Crystal; Symmetry; System; Functional; Remark; Result
scission of chemisorbed SiO into O and Si adatoms on Si-terminated TaSi2(10-12); -; -; RPBE//rev-vdW-DF2; "not checked against measurements; the surface itself rearranges"; reaction energy for separately adsorbed reactants and products -0.47 eV
W3Ni2N; P4_132, cubic; cell and coordinates from the r²SCAN meta-GGA; LAK + Boltzmann transport with a constant mean free path; the same calculation in r2SCAN missed its lab check; initial slope dρ_H/dB of the ordinary Hall resistivity at 295 K (negative if electron-like) 3.23 ×10⁻¹⁰ m³/C
O-site F dopant in amorphous InGaZnO (In/Ga/Zn = 4/1/1); -; average over sites; r2SCAN; "a learned potential made the glass; not checked against measurements; some sites trap no further electrons; some of its traps are shallow in r2SCAN, and may ionise in a larger cell"; transition level (−1/+1) below Ec -1.35 eV
O vacancy with one extra H atom near the interface between (001)-oriented bixbyite In2O3 and an amorphous Al2O3 overlayer; -; distance to interface 1: 4.7 Å, bixbyite In2O3 side; TASK; "one site in one model; a metastable level in HSE06; the passivant doesn't stay bonded at the defect; the same calculation in HSE06 missed its lab check"; +2/+1 ionization level above the VBM of bixbyite In2O3 0.27 eV
amorphous In-Zn-O with In:Zn = 1:3; -; "Zn atom (with a share of the trapped electrons; neighbours O at 1.93 and 2.04 Å; nearest metal Zn at 2.48 Å; 2.03 Å from the defect) at an O vacancy holding one H (charge -1; as H on metal; the missing O was bonded to 1 In and 3 Zn; nearest metals Zn at 1.9 Å, Zn at 2.0 Å, Zn at 2.1 Å, In at 2.1 Å and Zn at 3.0 Å)"; LAK ΔSCF on r2SCAN geometries; "not checked against measurements; a learned potential made the glass; it may ionize in a larger cell; metals trap two of the electrons, and in HSE06 such forms are almost never as stable as charge +1; without the cell's charged background, about 0.2 eV higher per unit of positive charge"; zinc 2p core-level binding energy minus its mean value in the film without defects 0.39 eV
reaction SiCH3* → CH3* + Si* on Co/Si-terminated CoSi(100) precovered with 7.7 O per nm²; -; surface cell area 1.17 nm²; harmonic transition-state theory on optB88-vdW//rev-vdW-DF2; "the same calculation in rev-vdW-DF2 missed its lab check on clean surfaces' barriers; the surface itself rearranges; the layer rearranges into a lower form than its reference; the layer has a lower arrangement that the search missed; counts from the reactant's rearranged layer"; "log10 of the forward rate constant in s⁻¹ at 200 °C -2.9; log10 of the forward rate constant in s⁻¹ at 300 °C -0.2; log10 of the forward rate constant in s⁻¹ at 400 °C 1.6; common logarithm of the rate constant of the back reaction in s⁻¹ per site, at 300 °C and unit coverages 3.2"
S⁻ formation from gaseous OsS3 by electron-induced ion-pair dissociation, leaving OsS2⁺; -; -; B2GP-PLYP-D3(BJ)//ωB97X-D3(BJ); "not checked against measurements; spin-contaminated"; thermodynamic threshold (T = 0 K) 11.73 eV
gaseous GeCl2(NMe3); -; name: dichloro(trimethylamine)germanium; ωB97M-V without VV10//ωB97X-D3(BJ); not checked against measurements; electronic contribution to the mean static polarizability 16.3 Å³